Calculated properties

Sr6TaO8 (Fm-3m), (110) surface, ending in half a plane of Sr over 2 O by r2SCAN -> workfunction 2.32 eV
orthorhombic calcium titanium oxide (CaTi2O5) (Pbam, no. 55), calcium-site vacancy (VCa) by HSE06 -> (2+/0) thermodynamic transition level above the valence band edge 1.55 eV, (2+/0) thermodynamic transition level below the conduction band edge 2.74 eV, (0/2-) thermodynamic transition level above the valence band edge 1.59 eV, (0/2-) thermodynamic transition level below the conduction band edge 2.70 eV
rhombohedral Bi6SiTe10 (R-3m, no. 166), bismuth-site vacancy (VBi), growth environment most conducive to this defect, lattice site 6c (0, 0, 0.3) by r2SCAN+rVV10 with HSE06 band edges (remark: By its imaginary polar vibration the perfect crystal would distort at 0 K, and these numbers are for the undistorted form) -> defect formation energy at the valence band maximum (q = -1) 1.58 eV
tetragonal copper cadmium oxide (Cu2CdO4) (I4_1/a, no. 88), neutral cadmium-site vacancy (VCd), under cadmium-rich conditions by r2SCAN -> formation energy E_f 6.27 eV
SnMoO4 (I41md), (110) surface, ending in half a plane of O over half a plane of O and SnMo by r2SCAN -> workfunction 5.31 eV
monoclinic platinum titanium telluride (PtTiTe2) (P2_1/c, no. 14) by r2SCAN+rVV10 -> single-layer electron affinity 4.46 eV, layer thickness between outermost atomic planes 4.73 angstrom, basal spacing of the crystal 7.48 angstrom, shortest interlayer contact 3.89 angstrom
Sc2InSe (P63/mmc), (10-10) surface, ending in In (out of Sc2In) over 2 Sc (out of Sc2In) and 2 Se by r2SCAN -> workfunction 3.29 eV
wurtzite-stannite Cu2HgGeS4 (Pmn2_1, no. 31), copper-on-germanium antisite defect (CuGe) by r2SCAN with HSE06 band edges (remark: further charges may be stable) -> unpaired-electron count n_unp at a net charge of -1 2
Ca4AsNSe (I4mm), (110) surface, ending in half a plane of Ca over Ca2AsNSe, from the bulk band edges by r2SCAN -> electron affinity 0.90 eV
cubic Zr-Au-In compound ZrAuIn (F-43m, no. 216), indium-site vacancy (VIn) by r2SCAN with HSE06 band edges -> ZPL (e⁻ capture at q = +2) 0.47 eV, relaxation energy E_rel (electron capture, initial charge +2) 0.05 eV, PL band maximum ħω_max for radiative capture of a CBM electron in charge state +2 0.42 eV, PL band width W(300 K) for electron capture by the +2 state 0.12 eV
monoclinic Ag2CdSiSe3S (Cm, no. 8), nitrogen substituting for sulfur (NS), Δμ at the growth limit of lowest defect ΔHf by r2SCAN+rVV10 with HSE06 band edges -> defect formation energy at the valence band maximum (q = 0) 3.17 eV, defect formation energy at the valence band maximum (q = -1) 3.28 eV
cubic Cs3SbS3 (210) (P2_13, no. 198), Cs-terminated, with 2 S beneath by r2SCAN+rVV10 -> surface formation energy 0.37 J/m²
MnFe5Al6 (Cmmm), (132) surface, ending in MnFe5Al6 over MnFe5Al6 by r2SCAN -> direction-averaged surface stress (tensile positive) 2.0 N/m
zinc-blende SiGe, antimony–tin complex (SbSi–SnGe), long-range-ordered alloy by HSE06 (remark: Sn_Ge(0) can rearrange into a lower defect) -> binding energy Eb (positive = bound) for (Sb_Si–Sn_Ge)^1+ formed from Sb_Si^1+ + Sn_Ge^0 0.01 eV
Ag2Zn0.5Fe0.5SiS4 (Pc, no. 7), chemically disordered alloy by r2SCAN -> mixing energy per atom (ΔE_mix) 0.1 meV/atom, symmetric Margules parameter W 0.004 eV per shared site, net spin magnetic moment per atom 0.00 Bohr magnetons per atom, mass density 4.31 g/cm3, departure of the cell volume from Vegard's law (positive if larger) 0.0 %
triclinic SrWON2 (P1, no. 1), manganese substituting for tungsten (MnW), 1a (0.1, 0.16, 0.61) by r2SCAN with HSE06 band edges (remark: further charges may be stable) -> unpaired-electron count n_unp at a net charge of +1 0.00, unpaired-electron count n_unp at a net charge of -2 3
Ni0.75Zn0.25Pt (P4/mmm, no. 123), chemically disordered alloy by r2SCAN -> average first-neighbour Ni–Ni interatomic distance 2.74 angstrom, average Ni–Zn bond length 2.74 angstrom, average Ni–Pt bond length 2.63 angstrom, average first-neighbour Zn–Zn interatomic distance 2.84 angstrom, average Zn–Pt bond length 2.65 angstrom
zinc-blende GaAs (F-43m), Fe on Ga's site, in the growth that favours it most by r2SCAN with HSE06 band edges -> defect formation energy at the valence band maximum (q = +1) 1.51 eV, defect formation energy at the valence band maximum (q = 0) 0.91 eV, defect formation energy at the valence band maximum (q = -1) 1.57 eV, defect formation energy at the valence band maximum (q = -2) 3.09 eV
monoclinic calcium zirconium oxide (Ca2Zr3O8) (C2/m, no. 12), cerium substituting for calcium (CeCa), Δμ at the growth limit of lowest defect ΔHf by r2SCAN with HSE06 band edges (remark: further charges may be stable) -> formation energy ΔEf with the Fermi level at the center of the bandgap -1.82 eV
orthorhombic zirconium oxide (ZrO2) (Pca2_1, no. 29), chlorine substituting for oxygen (ClO), 4a (0.13, 0.43, 0.36) by r2SCAN with HSE06 band edges (remark: further charges may be stable) -> unpaired-electron count n_unp at a net charge of +1 0.00, unpaired-electron count n_unp at a net charge of 0 1, unpaired-electron count n_unp at a net charge of -1 0.00
SrHfO3 (Cmcm), (001) surface, ending in O over Hf2O2, from the bulk band edges by r2SCAN -> ionization potential (IP) 5.97 eV
monoclinic HfO2 (P2_1/c, no. 14), yttrium–fluorine complex (Y_Hf–F_i) by HSE06 (remark: the host may rearrange around Y_Hf–F_i(-1); Y_Hf–F_i can rearrange into a lower defect) -> magnetic moment (q = -1) 1 Bohr magnetons
tetragonal hafnium silicide (Hf2Si) (I4/mcm, no. 140), (101) face, Hf-terminated, with Si beneath by r2SCAN -> direction-averaged surface stress (tensile positive) 2.2 N/m
orthorhombic calcium yttrium selenide (Ca3YSe4) (Cmmm, no. 65), (010) face, Ca2Se2-terminated, with CaYSe2 beneath and, on the other side, CaYSe2-terminated, with Ca2Se2 beneath by r2SCAN+rVV10 -> average surface energy 0.64 J/m², directionally averaged mean tensile surface stress f 1.0 N/m